| compound | symmetry | system | functional | remark | result |
|---|---|---|---|---|---|
| As1 Se4 Tl3 Zn1 | P1, #1 | - | DFT-PBEsol | doubtful: the gap is so narrow that the bands may be crossed or inverted | calculated E$_{g}$ (direct) 0.128 eV |
| C$_{7}$H$_{3}$F$_{2}$P | P2$_{1}$/m, #11 | - | rVV10 | - | m$_{e}$* 2.45 m_0 |
| Cu1 Fe4 Sc5 | P4/mmm, #123 | - | HSEsol | - | total magnetic moment per atom 0.42 μB per atom |
| Au1 Ga1 S1 Se1 | P3m1, #156 | with the lattice vectors of InGaSSe | rev-vdW-DF2 | - | N(E) within ~0.2 eV of E$_{F}$ 0.714 states/eV per atom; average Fermi velocity 3.967 10⁵ m/s; second-order elastic constant C$_{11}$ 14.14 GPa; second-order elastic constant C$_{12}$ -6.87 GPa; second-order elastic constant C$_{13}$ -6.27 GPa; second-order elastic constant C$_{33}$ -3.35 GPa |